Formula & Space group & System & Theory & Remark & Result \\
\hline
Mg2RhAl3 & R-3m & Ir substituting for Rh, 25% Ir & HISS & - & electronic DOS in a window of about ±0.4 eV centered on the Fermi energy 0.282 states/eV per atom \\
digallium pentatelluride (101) surface & I4/m & 15.4 Å film & r2SCAN & - & γ_surf 0.29 J/m^2 \\
LaPdSb2 & P4/nmm & - & HISS+SOC & - & computed band gap E_g 0.00 eV \\
lithium triniobate & Cm & Na on the Li site (Na(Li)), 1 in 4 & SevenNet-0+D3(BJ) (machine-learned potential) & - & substitution energy E_sub 0.42 eV \\
Hf4Zr3Ti3Cu2 & R-3m & - & PET-OMAD-S (machine-learned potential) & - & average volume per atom 18.9 Å^3/atom \\
Mn2Fe2Co (11-20) surface & R3m & 3.6 Å film & HSE06 & - & computed band gap E_g 0.00 eV \\
ZrAuAl2 & P4/mmm & - & r2SCAN & - & a 4.181 Å; cell parameter along the c axis 3.979 Å \\
La2AuGe & - & film with its surfaces parallel to the (110) planes, about 10 Å thick (on the ordered crystal's own axes) & HSE06 & - & computed band gap E_g 0.00 eV \\
ordered AlP0.25As0.75 & P-4m2 & Cd on the Al site (Cd(Al)) (next to 4 As), 1 in 16 & HSE06 & - & substitution energy E_sub 1.95 eV \\
BaSrBi2NiTe2O12 & R3 & - & HSE06 & - & computed band gap E_g 4.33 eV \\
SnSbTe3 & P2_1/m & nanosheet, 2 layers & LDA & - & computed band gap E_g 0.00 eV \\
Mg2PtSn & P6_3/mmc & - & r2SCAN & - & a 4.613 Å; cell parameter along the c axis 8.458 Å; ρ 7.723 g cm⁻³; avg. NN distance r_NN 2.712 Å; separation of the closest pair of atoms 2.663 Å \\
Fr3KBrCl3 & Amm2 & - & HSE06 & - & average volume per atom 44.2 Å^3/atom \\
fluorite-type radium difluoride (110) surface & - & 11.2 Å film & HSE06 & - & avg. NN distance r_NN 2.695 Å; film thickness measured between the outermost atomic centers 8.845 Å; separation of the closest pair of atoms 2.645 Å \\
Hf3TaS4Se4 & Cm & neutral Se vacancy (V(Se)) (site 4 of 4), 24-atom cell, from the pure elements & rev-vdW-DF2 & doubtful: it includes the strain energy of another functional's geometry & defect formation energy 3.64 eV \\
Cd4SSe3 & C2/m & neutral S vacancy, 32-atom cell, from the pure elements & r²SCAN+D3(BJ)-ATM & doubtful: it includes the strain energy of another functional's geometry & defect formation energy 2.65 eV \\
Sr2ScO3F & P4/nmm & (100) surface, 4.0 Å film & SOGGA & doubtful: it includes the strain energy of another functional's geometry & γ_surf 0.74 J/m^2 \\
BaCu2Se2 & P-3m1 & (11-20) surface, 10.4 Å film & HSE06 & - & electron affinity 2.16 eV \\
HfVCo4 & F-43m & Zr on the Hf site (Zr(Hf)), 1 in 4 & PBEsol & - & substitution energy E_sub 0.17 eV \\
TiSnSi2O8 & Pmmm & - & PBEsol & - & CBM effective mass 0.88 m_e \\
ordered BeZn2Se0.5Te2.5 & Cm & Al on the Zn site (Al(Zn)) (site 4 of 4), 1 in 12 & TASK & - & computed widest gap in the density of states around E_F 2.742 eV; computed HOMO-LUMO gap 0.000 eV \\
Ba2NiN2 & I4/mmm & - & r2SCAN & - & formation energy -0.62 eV/atom \\
Ca2Sc2Sb2P (100) surface & I4/mmm & 9.7 Å film & PBEsol & - & workfunction 3.17 eV \\
ordered In0.6Al0.4P0.8As0.2 (100) surface & C2 & 18.2 Å film & r2SCAN & - & ionization energy 4.74 eV \\